First-principles data

r²SCAN predicts that Si$_{0.51}$Al$_{0.49}$O$_x$ glass (remark: a learned potential made the glass) has a total dielectric constant (electronic + ionic) of 5.738. r²SCAN gives Ge–Sb–Te–Se glass (19 at.% Ge, 18 at.% Sb, 51 at.% Te and 12 at.% Se) (remark: a learned potential made the glass) a total dielectric constant (electronic + ionic) of 30.141. r²SCAN gives Ti$_{0.44}$Si$_{0.29}$Ta$_{0.27}$O$_x$ glass (remark: a learned potential made the glass) a total dielectric constant (electronic + ionic) of 14.913. r²SCAN predicts that amorphous In60Sn35Ga5 oxide (remark: a learned potential made the glass) has a total dielectric constant (electronic + ionic) of 15.509. r²SCAN gives amorphous Si39C29H18N14 at 1.949 g/cm³ (remark: a learned potential made the glass) a total dielectric constant (electronic + ionic) of 6.811. r²SCAN predicts that Hf$_{0.51}$Zr$_{0.37}$Al$_{0.12}$O$_x$ glass (remark: a learned potential made the glass) has a total dielectric constant (electronic + ionic) of 20.845. r²SCAN gives Al$_{0.61}$Ta$_{0.3}$Zr$_{0.09}$O$_x$ glass (remark: a learned potential made the glass) a total dielectric constant (electronic + ionic) of 13.276. r²SCAN gives Hf-Zr-O-N glass (cation ratio Hf:Zr = 51:49, N/(N+O) = 0.05) (remark: a learned potential made the glass) a total dielectric constant (electronic + ionic) of 23.128. r²SCAN predicts that La-Zr-Hf-O-N glass (cation ratio La:Zr:Hf = 40:32:28, N/(N+O) = 0.22) (remark: a learned potential made the glass) has a total dielectric constant (electronic + ionic) of 22.108. r²SCAN predicts that Al$_{0.46}$B$_{0.38}$Zr$_{0.16}$O$_x$ glass (remark: a learned potential made the glass) has a total dielectric constant (electronic + ionic) of 8.932. r²SCAN predicts that amorphous Zn49Ge22Hf17Sn12 oxide (remark: a learned potential made the glass) has a total dielectric constant (electronic + ionic) of 14.523. r²SCAN predicts that tin indium oxide glass (Sn$_{0.77}$In$_{0.23}$O$_{1.885}$) (remark: a learned potential made the glass) has a total dielectric constant (electronic + ionic) of 14.652. r²SCAN gives Hf$_{0.71}$Y$_{0.29}$O$_x$ glass (remark: a learned potential made the glass) a total dielectric constant (electronic + ionic) of 20.415. r²SCAN predicts that Al-Ba-Sr-O-N glass (cation ratio Al:Ba:Sr = 76:12:12, N/(N+O) = 0.31) (remark: a learned potential made the glass) has a total dielectric constant (electronic + ionic) of 10.044. r2SCAN+rVV10 predicts that Ge–Te–Se glass (21 at.% Ge, 50 at.% Te and 29 at.% Se) (remark: a learned potential made the glass) has a static dielectric constant (electronic + ionic) of 20.5. r²SCAN gives tin indium oxide glass (Sn$_{0.57}$In$_{0.43}$O$_{1.785}$) (remark: a learned potential made the glass) a total dielectric constant (electronic + ionic) of 14.422. r²SCAN predicts that Ge–Te–Se glass (30 at.% Ge, 38 at.% Te and 32 at.% Se) (remark: a learned potential made the glass) has a total dielectric constant (electronic + ionic) of 14.631. r²SCAN gives Si-Ba-O-N glass (cation ratio Si:Ba = 86:14, N/(N+O) = 0.57) (remark: a learned potential made the glass) a total dielectric constant (electronic + ionic) of 8.616. r²SCAN predicts that Hf$_{0.53}$Al$_{0.19}$Nb$_{0.17}$Zr$_{0.11}$O$_x$ glass (remark: a learned potential made the glass) has a total dielectric constant (electronic + ionic) of 18.027. r²SCAN gives Si$_{0.53}$La$_{0.31}$Al$_{0.16}$O$_x$ glass (remark: a learned potential made the glass) a total dielectric constant (electronic + ionic) of 10.715. r²SCAN gives GeTiSiO$_x$ glass (Ge:Ti:Si = 45:40:15) (remark: a learned potential made the glass) a total dielectric constant (electronic + ionic) of 9.799. r²SCAN predicts that SiAlTiO$_x$ glass (Si:Al:Ti = 77:16:7) (remark: a learned potential made the glass) has a total dielectric constant (electronic + ionic) of 4.312. r²SCAN gives B-Zr-Al-Si-O-N glass (cation ratio B:Zr:Al:Si = 66:16:13:5, N/(N+O) = 0.38) (remark: a learned potential made the glass) a total dielectric constant (electronic + ionic) of 7.645. r²SCAN predicts that La$_{0.39}$Al$_{0.31}$Hf$_{0.3}$O$_x$ glass (remark: a learned potential made the glass) has a total dielectric constant (electronic + ionic) of 17.571.